Simulation summary

In4 S1 Se3 in P3m1, #156, V(In)⁰ (site 2 of 4), calculated in a cell of 32 atoms; vdW-DF-cx (remark: doubtful: the moment doesn't fit the electron count, so bands are partly filled on this k-mesh); net spin moment of the cell 0.524 μB; largest spin moment on one atom 0.051 μB
SnSi3 in Pmn21, neutral Sn vacancy, 32-atom cell; LDA (remark: doubtful); net spin moment of the cell 0.195 μB; largest spin moment on one atom 0.202 μB